When the Te_{As} defect (6-fold site) in arsenic triselenide (space group C2/m, monoclinic) (1 in every 12 substituted) is calculated with vdW-DF3-opt2 (remark: doubtful), the substitutional energy is 0.83 eV.

We ran HSE06 on ZnGa2SeTe3 (space group P1) and found that its mean atomic volume is 29.2 Å^3/atom.

When the (110) surface of V4WIr5 (space group P4/mmm) (5.8 Å film) is calculated with PBEsol, the computed band gap is 0.00 eV.

When the neutral V_{Co} defect in Co2NbPt (space group P4/mmm, tetragonal) (32 atoms/cell) is calculated with r²SCAN, the average outward displacement of the defect's nearest neighbors is -0.007 Å and the maximum host-atom displacement is 0.069 Å.

We ran PBEsol on a NiS8Zr4(100) slab (space group C2/m, monoclinic) (4.2 Å thin film) and found that its mean nearest-neighbour (NN) spacing is 2.310 Å, its distance between the top and bottom atomic planes of the slab is 3.833 Å and its minimum interatomic distance is 2.138 Å.

We ran HSE06 on MgZrZn2 (space group P4/mmm) and found that its computed band gap is 0.00 eV.

We ran r²SCAN+D3(BJ) on Ti substituting for Nb (site 2 of 2) in NbS3-I (space group P-1) (1 in 8) and found that its substitutional energy is -0.55 eV.

We ran HSE06 on the Al_{Ge} defect in GaGeMn (space group P4/nmm, tetragonal) (1 in every 8 substituted) and found that its density of states within about 0.4 eV of the Fermi energy is 0.264 states/eV per atom, its spin polarization near the Fermi level is -5.05 %, its net spin magnetization integrated over the cell is 29.38 μB and its largest atomic spin magnetic moment is 3.990 μB.

We ran r²SCAN on Co2PtAl4 (space group C2/m) and found that its density of states within about 0.4 eV of the Fermi energy is 0.403 states/eV per atom.

We ran HISS on AlCrSe3 (space group P21/m, monoclinic) and found that its magnetization M is 0.60 μB/atom.

We ran HSE06 on the neutral V_{In} defect in Br4InK3 (space group I4/mmm, tetragonal) (32-atom simulation cell, with respect to the elemental phases) and found that its formation energy E_f is 0.76 eV.

When AsSeCl (space group P3m1) is calculated with rev-vdW-DF2, the mean atomic volume is 24.0 Å^3/atom.

When S2Sc3Se (space group Immm, orthorhombic) is calculated with r²SCAN+SOC, the density of states within about 0.2 eV of the Fermi energy is 0.535 states/eV per atom.

We ran r²SCAN+SOC on the neutral V_{Al} defect in AlCMoNb (space group P63mc, hexagonal) (32-atom simulation cell, with respect to the elemental phases) (remark: doubtful: it includes the strain energy of another functional's geometry) and found that its formation energy E_f is 2.65 eV.

When a slab model of the (110) surface of FeGaMn2 (~8 Å thick) is calculated with PBEsol (remark: doubtful), the magnetization M is 0.85 μB/atom.

We ran HSE06 on FeGe2Nb (space group P4/nmm, tetragonal) and found that its magnetization M is 0.76 μB/atom.